Calculations on a-Ge$_{18}$Se$_{70}$Te$_{12}$ with r2SCAN+rVV10 (remark: a learned potential made the glass; this method failed its lab check; its conductivities tend to be low) yield a κ$_{AF}$(600 K) of 0.127 W m-1 K-1.
Calculations on a-Si$_{47}$C$_{30}$N$_{17}$H$_6$ (2.497 g/cm3) with r2SCAN+rVV10 (remark: a learned potential made the glass; this method failed its lab check; its conductivities tend to be low) yield a κ$_{AF}$(600 K) of 1.33 W m-1 K-1.
With r2SCAN+rVV10, we obtain for a-As$_{31}$Ge$_{17}$Se$_{29}$Te$_{23}$ (remark: a learned potential made the glass; this method failed its lab check; its conductivities tend to be low) a κ$_{AF}$(600 K) of 0.136 W m-1 K-1.
With r2SCAN+rVV10, we obtain for a-B$_{60}$H$_{40}$ (1.435 g/cm3) (remark: a learned potential made the glass; this method failed its lab check; its conductivities tend to be low) a κ$_{AF}$(100 K) of 0.201 W m-1 K-1, a κ$_{AF}$(150 K) of 0.259 W m-1 K-1, a κ$_{AF}$(200 K) of 0.314 W m-1 K-1, a κ$_{AF}$(250 K) of 0.367 W m-1 K-1, a κ$_{AF}$(400 K) of 0.489 W m-1 K-1 and a κ$_{AF}$(500 K) of 0.538 W m-1 K-1.
Calculations on amorphous HfTiO4 with r2SCAN+rVV10 (remark: a learned potential made the glass; this method failed its lab check; its conductivities tend to be low) yield a κ$_{AF}$(100 K) of 0.390 W m-1 K-1, a κ$_{AF}$(150 K) of 0.575 W m-1 K-1, a κ$_{AF}$(200 K) of 0.720 W m-1 K-1, a κ$_{AF}$(250 K) of 0.827 W m-1 K-1, a κ$_{AF}$(400 K) of 1.00 W m-1 K-1 and a κ$_{AF}$(500 K) of 1.06 W m-1 K-1.
Calculations on a-Ge$_{37}$Se$_{63}$ with r2SCAN+rVV10 (remark: a learned potential made the glass; this method failed its lab check; its conductivities tend to be low) yield a κ$_{AF}$(600 K) of 0.170 W m-1 K-1.
With r2SCAN+rVV10, we obtain for amorphous 54HfO$_2$-46SrO (mol%) (remark: a learned potential made the glass; this method failed its lab check; its conductivities tend to be low) a κ$_{AF}$(600 K) of 0.744 W m-1 K-1.
Calculations on a-Si$_{81}$H$_{19}$ (2.246 g/cm3) with r2SCAN+rVV10 (remark: a learned potential made the glass; this method failed its lab check; its conductivities tend to be low) yield a κ$_{AF}$(100 K) of 0.376 W m-1 K-1, a κ$_{AF}$(150 K) of 0.486 W m-1 K-1, a κ$_{AF}$(200 K) of 0.551 W m-1 K-1, a κ$_{AF}$(250 K) of 0.591 W m-1 K-1, a κ$_{AF}$(400 K) of 0.646 W m-1 K-1 and a κ$_{AF}$(500 K) of 0.661 W m-1 K-1.
Calculations on amorphous 70TeO$_2$–20WO$_3$–10La$_2$O$_3$ (mol%) with r2SCAN+rVV10 (remark: a learned potential made the glass; this method failed its lab check; its conductivities tend to be low) yield a κ$_{AF}$(100 K) of 0.300 W m-1 K-1, a κ$_{AF}$(150 K) of 0.376 W m-1 K-1, a κ$_{AF}$(200 K) of 0.428 W m-1 K-1, a κ$_{AF}$(250 K) of 0.465 W m-1 K-1, a κ$_{AF}$(400 K) of 0.527 W m-1 K-1 and a κ$_{AF}$(500 K) of 0.548 W m-1 K-1.
Calculations on a-Si$_{0.53}$Al$_{0.47}$O$_{1.24}$N$_{0.35}$ with r2SCAN+rVV10 (remark: a learned potential made the glass; this method failed its lab check; its conductivities tend to be low) yield a κ$_{AF}$(600 K) of 1.45 W m-1 K-1.
With r2SCAN+rVV10, we obtain for amorphous 92TiO$_2$-8PbO (mol%) (remark: a learned potential made the glass; this method failed its lab check; its conductivities tend to be low) a κ$_{AF}$(100 K) of 0.474 W m-1 K-1, a κ$_{AF}$(150 K) of 0.708 W m-1 K-1, a κ$_{AF}$(200 K) of 0.879 W m-1 K-1, a κ$_{AF}$(250 K) of 1.00 W m-1 K-1, a κ$_{AF}$(400 K) of 1.20 W m-1 K-1 and a κ$_{AF}$(500 K) of 1.26 W m-1 K-1.
Calculations on amorphous Ge48Sb14Te38 with r2SCAN+rVV10 (remark: a learned potential made the glass; this method failed its lab check; its conductivities tend to be low) yield a κ$_{AF}$(600 K) of 0.170 W m-1 K-1.
Calculations on amorphous 41.8La$_2$O$_3$-44HfO$_2$-7.1ZrO$_2$-7.1TeO$_2$ (mol%) with r2SCAN+rVV10 (remark: a learned potential made the glass; this method failed its lab check; its conductivities tend to be low) yield a κ$_{AF}$(100 K) of 0.407 W m-1 K-1, a κ$_{AF}$(150 K) of 0.537 W m-1 K-1, a κ$_{AF}$(200 K) of 0.625 W m-1 K-1, a κ$_{AF}$(250 K) of 0.685 W m-1 K-1, a κ$_{AF}$(400 K) of 0.772 W m-1 K-1 and a κ$_{AF}$(500 K) of 0.797 W m-1 K-1.
With r2SCAN+rVV10, we obtain for a-Sb$_{50}$As$_{11}$Se$_{39}$ (remark: a learned potential made the glass; this method failed its lab check; its conductivities tend to be low) a κ$_{AF}$(100 K) of 0.156 W m-1 K-1, a κ$_{AF}$(150 K) of 0.165 W m-1 K-1, a κ$_{AF}$(200 K) of 0.169 W m-1 K-1, a κ$_{AF}$(250 K) of 0.170 W m-1 K-1, a κ$_{AF}$(400 K) of 0.172 W m-1 K-1 and a κ$_{AF}$(500 K) of 0.173 W m-1 K-1.
Calculations on amorphous Ti51Bi40Nb9 oxide with r2SCAN+rVV10 (remark: a learned potential made the glass; this method failed its lab check; its conductivities tend to be low) yield a κ$_{AF}$(600 K) of 0.930 W m-1 K-1.
With r2SCAN+rVV10, we obtain for a-Si$_{0.66}$Al$_{0.34}$O$_{0.915}$N$_{0.61}$ (remark: a learned potential made the glass; this method failed its lab check; its conductivities tend to be low) a κ$_{AF}$(100 K) of 0.471 W m-1 K-1, a κ$_{AF}$(150 K) of 0.728 W m-1 K-1, a κ$_{AF}$(200 K) of 0.921 W m-1 K-1, a κ$_{AF}$(250 K) of 1.06 W m-1 K-1, a κ$_{AF}$(400 K) of 1.32 W m-1 K-1 and a κ$_{AF}$(500 K) of 1.40 W m-1 K-1.
With r2SCAN+rVV10, we obtain for amorphous 10BaO-90TeO$_2$ (mol%) (remark: a learned potential made the glass; this method failed its lab check; its conductivities tend to be low) a κ$_{AF}$(600 K) of 0.548 W m-1 K-1.
With r2SCAN+rVV10, we obtain for a-SiO$_{1.106}$N$_{0.596}$ (remark: a learned potential made the glass; this method failed its lab check; its conductivities tend to be low) a κ$_{AF}$(600 K) of 1.29 W m-1 K-1.
With r2SCAN+rVV10, we obtain for a-Si$_{74}$C$_{20}$N$_6$ (2.515 g/cm3) (remark: a learned potential made the glass; this method failed its lab check; its conductivities tend to be low) a κ$_{AF}$(100 K) of 0.397 W m-1 K-1, a κ$_{AF}$(150 K) of 0.565 W m-1 K-1, a κ$_{AF}$(200 K) of 0.669 W m-1 K-1, a κ$_{AF}$(250 K) of 0.734 W m-1 K-1, a κ$_{AF}$(400 K) of 0.824 W m-1 K-1 and a κ$_{AF}$(500 K) of 0.849 W m-1 K-1.
With r2SCAN+rVV10, we obtain for amorphous Ge35Sn12S53 (remark: a learned potential made the glass; this method failed its lab check; its conductivities tend to be low) a κ$_{AF}$(100 K) of 0.186 W m-1 K-1, a κ$_{AF}$(150 K) of 0.208 W m-1 K-1, a κ$_{AF}$(200 K) of 0.219 W m-1 K-1, a κ$_{AF}$(250 K) of 0.225 W m-1 K-1, a κ$_{AF}$(400 K) of 0.233 W m-1 K-1 and a κ$_{AF}$(500 K) of 0.234 W m-1 K-1.
With r2SCAN+rVV10, we obtain for amorphous 72SnO$_2$-18WO$_3$-10SiO$_2$ (mol%) (remark: a learned potential made the glass; this method failed its lab check; its conductivities tend to be low) a κ$_{AF}$(600 K) of 0.731 W m-1 K-1.
With r2SCAN+rVV10, we obtain for amorphous 61.2HfO$_2$-25Al$_2$O$_3$-13.7ZnO (mol%) (remark: a learned potential made the glass; this method failed its lab check; its conductivities tend to be low) a κ$_{AF}$(100 K) of 0.370 W m-1 K-1, a κ$_{AF}$(150 K) of 0.541 W m-1 K-1, a κ$_{AF}$(200 K) of 0.678 W m-1 K-1, a κ$_{AF}$(250 K) of 0.781 W m-1 K-1, a κ$_{AF}$(400 K) of 0.954 W m-1 K-1 and a κ$_{AF}$(500 K) of 1.01 W m-1 K-1.
Calculations on amorphous 78HfO$_2$-22Sc$_2$O$_3$ (mol%) with r2SCAN+rVV10 (remark: a learned potential made the glass; this method failed its lab check; its conductivities tend to be low) yield a κ$_{AF}$(600 K) of 1.04 W m-1 K-1.
With r2SCAN+rVV10, we obtain for a-C$_{81}$H$_{19}$ (3.125 g/cm3) (remark: a learned potential made the glass; the glass is under strong stress; this method failed its lab check; its conductivities tend to be low) a κ$_{AF}$(600 K) of 3.53 W m-1 K-1.
With r2SCAN+rVV10, we obtain for amorphous H48Si30N22 at 2.353 g/cm³ (remark: a learned potential made the glass; the glass is under strong stress; this method failed its lab check; its conductivities tend to be low) a κ$_{AF}$(100 K) of 0.394 W m-1 K-1, a κ$_{AF}$(150 K) of 0.563 W m-1 K-1, a κ$_{AF}$(200 K) of 0.692 W m-1 K-1, a κ$_{AF}$(250 K) of 0.797 W m-1 K-1, a κ$_{AF}$(400 K) of 1.01 W m-1 K-1 and a κ$_{AF}$(500 K) of 1.10 W m-1 K-1.
Calculations on a-C$_{51}$Si$_{31}$N$_{18}$ (2.903 g/cm3) with r2SCAN+rVV10 (remark: a learned potential made the glass; this method failed its lab check; its conductivities tend to be low) yield a κ$_{AF}$(100 K) of 0.497 W m-1 K-1, a κ$_{AF}$(150 K) of 0.827 W m-1 K-1, a κ$_{AF}$(200 K) of 1.08 W m-1 K-1, a κ$_{AF}$(250 K) of 1.27 W m-1 K-1, a κ$_{AF}$(400 K) of 1.58 W m-1 K-1 and a κ$_{AF}$(500 K) of 1.69 W m-1 K-1.
With r2SCAN+rVV10, we obtain for amorphous 49.4ZrO$_2$-12.4La$_2$O$_3$-22.5SiO$_2$-15.7HfO$_2$ (mol%) (remark: a learned potential made the glass; this method failed its lab check; its conductivities tend to be low) a κ$_{AF}$(100 K) of 0.391 W m-1 K-1, a κ$_{AF}$(150 K) of 0.541 W m-1 K-1, a κ$_{AF}$(200 K) of 0.649 W m-1 K-1, a κ$_{AF}$(250 K) of 0.724 W m-1 K-1, a κ$_{AF}$(400 K) of 0.845 W m-1 K-1 and a κ$_{AF}$(500 K) of 0.882 W m-1 K-1.
Calculations on amorphous 62.1SiO$_2$-24.1Y$_2$O$_3$-13.8B$_2$O$_3$ (mol%) with r2SCAN+rVV10 (remark: a learned potential made the glass; this method failed its lab check; its conductivities tend to be low) yield a κ$_{AF}$(600 K) of 0.839 W m-1 K-1.
With r2SCAN+rVV10, we obtain for a-C$_{78}$H$_{22}$ (1.914 g/cm3) (remark: a learned potential made the glass; this method failed its lab check; its conductivities tend to be low) a κ$_{AF}$(100 K) of 0.402 W m-1 K-1, a κ$_{AF}$(150 K) of 0.677 W m-1 K-1, a κ$_{AF}$(200 K) of 0.935 W m-1 K-1, a κ$_{AF}$(250 K) of 1.16 W m-1 K-1, a κ$_{AF}$(400 K) of 1.64 W m-1 K-1 and a κ$_{AF}$(500 K) of 1.83 W m-1 K-1.
With r2SCAN+rVV10, we obtain for amorphous 86.4SiO$_2$-13.6Ga$_2$O$_3$ (mol%) (remark: a learned potential made the glass; this method failed its lab check; its conductivities tend to be low) a κ$_{AF}$(100 K) of 0.409 W m-1 K-1, a κ$_{AF}$(150 K) of 0.546 W m-1 K-1, a κ$_{AF}$(200 K) of 0.640 W m-1 K-1, a κ$_{AF}$(250 K) of 0.707 W m-1 K-1, a κ$_{AF}$(400 K) of 0.829 W m-1 K-1 and a κ$_{AF}$(500 K) of 0.874 W m-1 K-1.
Calculations on amorphous 40.8In$_2$O$_3$-32.4GeO$_2$-26.8MgO (mol%) with r2SCAN+rVV10 (remark: a learned potential made the glass; this method failed its lab check; its conductivities tend to be low) yield a κ$_{AF}$(600 K) of 0.835 W m-1 K-1.
With r2SCAN+rVV10, we obtain for a-Ge$_{32}$As$_{20}$Se$_{28}$Te$_{20}$ (remark: a learned potential made the glass; this method failed its lab check; its conductivities tend to be low) a κ$_{AF}$(600 K) of 0.153 W m-1 K-1.